First-principles data

Task: estimate the PET-MAD-S 1.6+D3(BJ) (machine-learned potential) result for La3YCu4S4Te4 (P1).
Answer: bulk modulus B 69 GPa

Q: What does PET-MAD-S 1.6+D3(BJ) (machine-learned potential) give for CaHe2ZrF6 (Fm-3m)?
A: The bulk modulus B is 54 GPa.

Q: What does PET-OMAD-S (machine-learned potential) give for PtAuBi2 (R-3m) (remark: doubtful: it relaxed to a cell whose proportions differ from the given one's by over 8%)?
A: The bulk modulus B is 75 GPa.

Task: estimate the HSE result for Nb3WMo4 (P4/mmm).
Answer: bulk modulus B 253 GPa

Q: What does SevenNet-l3i5 (machine-learned potential) give for chalcopyrite CdSiSb2?
A: The bulk modulus B is 41 GPa.

Q: What does MACE-MPA-0 (machine-learned potential) give for VPd11 (Cmmm)?
A: The bulk modulus B is 159 GPa.

Task: estimate the GGA-PBEsol result for Cs3Rb2CuSb2 (R-3m).
Answer: bulk modulus B 15 GPa

Q: What does GGA-PBEsol give for FePt2Au (P4/mmm)?
A: The bulk modulus B is 224 GPa.

Task: estimate the PET-OMat-S (machine-learned potential) result for SrCa5Zn6 (Cmmm).
Answer: bulk modulus B 29 GPa

Task: estimate the r²SCAN result for Cu3Ag3Sn2Sb2 (Pm).
Answer: bulk modulus B 79 GPa

Q: What does SevenNet-0 (machine-learned potential) give for Co6Zn2CdSi3 (Cmmm)?
A: The bulk modulus B is 193 GPa.

Task: estimate the SevenNet-l3i5 (machine-learned potential) result for PbTa2V2O11 (R-3m).
Answer: bulk modulus B 90 GPa

Q: What does EAM (force field) give for TiAl3Cu (Cm)?
A: The bulk modulus B is 77 GPa.

Q: What does MACE-MPA-0 (machine-learned potential) give for MgTiAu4 (Cmmm)?
A: The bulk modulus B is 136 GPa.

Q: What does PET-MAD-S 1.6 (machine-learned potential) give for Hf3Cu4SiGe (P-6)?
A: The bulk modulus B is 143 GPa.

Q: What does MACE-MPA-0 (machine-learned potential) give for TiCrAlC (P-6m2)?
A: The bulk modulus B is 158 GPa.